First-principles data

In experiments on Cd0.4Zn0.6Te (alloy, zincblende, F-43m), the optical gap is 1.7 eV (film, direct, thermally evaporated, annealed at 400 C in Ar, UV-VIS-NIR spectroscopy). According to HSE06 hybrid DFT, a selenium substitutional on tellurium (site 4 of 5) in Cd2Zn3Te5 (space group R3m, #160) (1 out of 20) has a theoretical widest gap near the Fermi level of 1.595 eV and a theoretical gap between filled and empty levels of 1.595 eV.